Task: estimate the r2SCAN meta-GGA result for S substituting for Si at the tetragonal MoSi2(110)/N-terminated TiN(111) coincidence interface (most open Si site, solute density 1/0.71 nm⁻², coincidence cell 4:9, twist 0.1°, ε(TiN) = 0.9%, 0.6%) (remark: not checked against measurements; an idealized interface, with no sites tried inside the TiN).
Answer: E_seg vs. substitutional solute in bulk MoSi2 (E_seg < 0: segregation favored) -1.62 eV